Ca7Cd4Sb4Te5 [P-3m1], neutral Te vacancy, Te-rich by r2SCAN+rVV10 → formation enthalpy 4.68 eV
InGaAs2 [#33], neutral V_In center, In-rich limit by r2SCAN+rVV10 → formation enthalpy 3.56 eV
Nb17V16Ge15 [#8], neutral Va_Nb center, Nb-rich limit by DFT-r2SCAN → formation enthalpy 0.01 eV
Ca15Mg6Sb4As2S12 [C2/m], neutral S vacancy, S-rich by r2SCAN+rVV10 → formation enthalpy 5.38 eV
Li4Ca2Si2S3 [#166], neutral V_S center, S-rich limit by DFT-r2SCAN → formation enthalpy 5.24 eV
Ti2AlC [#166], neutral V_Al center, Al-rich limit by DFT-r2SCAN → formation enthalpy 0.97 eV
Al18AsN17 [Pmc21], neutral N vacancy, N-rich by DFT-r2SCAN → formation enthalpy 5.15 eV
TaNiPd2 [#139], neutral V_Ni center, Ni-rich limit by DFT-r2SCAN → formation enthalpy 1.42 eV
Li3MnScTiO6 [#5], neutral V_O center, O-rich limit by r2SCAN+U → formation enthalpy 6.28 eV
NiPt2 [Pnma], neutral Ni vacancy, Ni-rich by DFT-r2SCAN → formation enthalpy 1.14 eV
scheelite-type BaMoO4 [I41/a], neutral O vacancy, O-rich by DFT-r2SCAN → formation enthalpy 5.26 eV
Cs6Cu12ScTi2Mo2ReTe8Se12S4 [Pm], neutral Cu vacancy, Cu-rich by DFT-r2SCAN → formation enthalpy 0.65 eV